| crystal | system | method | remark | activation energy for reaction out of the adsorbed state from the Arrhenius equation at 250 °C [eV] | common logarithm of the forward reaction rate coefficient (per second, from the adsorbed state) at 250 °C | log10 of the rate constant of the reverse reaction in s⁻¹ at 250 °C | decadic logarithm of the reaction probability per incident molecule at 250 °C |
|---|---|---|---|---|---|---|---|
| a-SiO2 with a surface OH coverage of 4.1 per nm² | reaction [C2H3O2]* + Mo(cht)(CO)3 → [C2H3O2]Mo(cht)(CO)2* + CO (Mo(cht)(CO)3 = tricarbonyl(cycloheptatriene)molybdenum) at a full inhibitor layer of acetic acid (bound by AcOH + OH* → C2H3O2* + H2O; 3.4 per nm²), 1.45 nm² cell, gas at 10 Pa | transition-state theory on HSE06-D3(BJ)//r2SCAN+rVV10 | not checked against measurements; an unconfirmed saddle; one patch of a glass that a learned potential made; the slab has a lower form; with estimated vibrations | 1.61 | -2.3 | 7.2 | -13.9 |